orthorhombic LuGaAlN$_{3}$ (Imm2) by RPBE → volume 11 A^3/atom
cubic Na$_{3}$YBr$_{6}$ (Fm$\bar{3}$m), at 2 GPa by r²SCAN → volume 32 A^3/atom
orthorhombic GeSb$_{2}$S$_{2}$Te$_{2}$ (Imm2) by GGA-PBE → length of lattice vector a 5.675 angstrom, b-axis lattice constant 5.948 angstrom, c-axis length 13.08 angstrom, density 4.780 g/cm³, average nearest-neighbor distance 2.631 angstrom
tetragonal ordered Ge$_{0.2}$Si$_{0.8}$C (I$\bar{4}$m2), +2.4% uniaxial strain along [110] by GGA-PBEsol → E$_{strain}$ 6.013 meV per atom, uniaxial stress σ (positive in tension) 7.699 GPa